MS1 predicts that Hf(Zr)^{×} (site 2 of 4) in Zr4HfSe7Te3 [P3m1, trigonal] (45-atom cell) has a density of states within about 0.4 eV of the Fermi level of 0.204 states/eV per atom.

PBEsol gives HgCd2Te3 [Cc, monoclinic] a formation energy of -0.30 eV/atom.

HISS predicts that VTi2Ge2 [P4/mbm, tetragonal] has a density of states within about 0.4 eV of the Fermi level of 0.393 states/eV per atom.

r²SCAN gives Hg(Ga) in D03 GaFe3 [Fm-3m, cubic] (12.5% Hg) (remark: doubtful: the average over energy may be far from the value at the Fermi level itself, and can even change the other way) a density of states within about 0.4 eV of the Fermi level of 0.747 states/eV per atom and a spin polarisation near the Fermi level of -55.96 %.

r²SCAN gives a (0 1 0) slab of Nb2Mg2O7 [C2/m, monoclinic] (8.7 Å film) a theoretical band gap of 4.23 eV.

PBEsol gives the (11-20) surface of V2CS [R-3m] (6.1 Å film) a mean distance to the nearest neighbour of 2.091 Å, a distance between the film's outermost nuclei of 5.018 Å and a shortest distance between two atoms of 1.966 Å.

HSE12s gives a (10-10) slab of Cu2Ni [P-3m1, trigonal] (10.8 Å film) a theoretical band gap of 0.00 eV.

HSE06 gives a (0 1 0) slab of Pb4CaS5 [Immm, orthorhombic] (8.8 Å film) an ionization energy of 4.69 eV.

HLE17 gives Cd3MgAsSe2I [P1, triclinic] a theoretical band gap of 1.56 eV.

HSE06 gives H substituting for O (6-fold site) in SrCu2O3 [Pmmn] (1 in 24) (remark: doubtful: it includes the strain energy of another functional's geometry) a substitution energy of 2.28 eV.

PBEsol predicts that LaMgPd2Hg [F222] has a volume of 21.0 Å³/atom.

PBEsol predicts that the (101) surface of KGaPo2 [I4/mcm] (8.2 Å film) has an electron affinity of 3.42 eV.

PBEsol gives Co4ZrHf2Si4 [Immm, orthorhombic] a formation energy of -0.91 eV/atom.

SevenNet-0 (machine-learned potential) predicts that Ni2CoTi2Si4 [P3m1, trigonal] has an elastic constant C44 of 1.95 GPa, a Poisson's ratio (Hill average) of 0.452, a longitudinal speed of sound in a polycrystal of 5.772 km/s, a transverse speed of sound in a polycrystal of 1.711 km/s and an elastic Debye temperature of 241.9 K.

rVV10 predicts that O(Se) in 2H-tantalum(IV) selenide (1 in 16) has a density of states within about 0.4 eV of the Fermi level of 0.650 states/eV per atom.

r²SCAN predicts that a (1 0 0) slab of PtV2Si2 [P4/mbm, tetragonal] (6.2 Å film) has a density of states within about 0.2 eV of the Fermi level of 0.660 states/eV per atom.